Simulation summary

Pb2SnSe3 in P-3m1, (11-20) surface, 6.4 Å film
functional: PBEsol
mean nearest-neighbor separation: 2.890 angstrom
film thickness measured between the outermost atomic centers: 4.170 angstrom
shortest interatomic distance: 2.774 angstrom

HgZn3Se2Te2 in Pmm2, neutral Zn-on-Hg antisite, 32-atom cell, from the pure elements
functional: PBE+D3
remark: doubtful: it includes the strain energy of another functional's geometry
E_form: -0.97 eV

In in Im-3m, Bi substituting for In, 1 in 32
functional: PBEsol
ΔE_sub: 0.02 eV

B2 OsZr(110) surface, 7.0 Å thin film
functional: PBE
density of states N(E) averaged over approximately EF ± 0.2 eV: 0.953 states/eV per atom

monoclinic Pt3S2Se4(010) surface in No. 12, 11.1 Å thin film
functional: LDA
vacuum work function: 5.44 eV

monoclinic CdMg3S3Se3Zn2 in No. 8
functional: PBE
effective mass of electrons: 0.17 m0

orthorhombic Ni3Pd(100) surface in No. 59, 6.2 Å thin film
functional: MEAM (force field)
surface energy per unit area: 1.49 J m-2

trigonal N2SiZn in No. 156, neutral silicon vacancy defect (VSi), 36 atoms per supercell
functional: PBE
largest displacement of a host atom: 0.743 angstrom

WHfTi2O8 in P2
functional: MACE-MPA-0 (machine-learned potential)
bulk modulus: 151 GPa

trigonal ordered ScTe0.5Se0.5 in No. 156, substitutional iodine on the tellurium site (ITe) (site 2 of 3), 1-in-9 replacement
functional: PET-OMat-S (machine-learned potential)
remark: doubtful: it includes the strain energy of another functional's geometry
ΔE_sub: 0.94 eV

Ti3MoSe4Te4 in P3m1, Bi substituting for Te (site 1 of 4), 6.25% Bi
functional: rev-vdW-DF2
density of states N(E) averaged over approximately EF ± 0.4 eV: 0.560 states/eV per atom

tetragonal Cl4NRe in No. 79, substitutional molybdenum on the rhenium site (MoRe), 1-in-4 replacement
functional: LDA
remark: doubtful: it includes the strain energy of another functional's geometry
ΔE_sub: 0.02 eV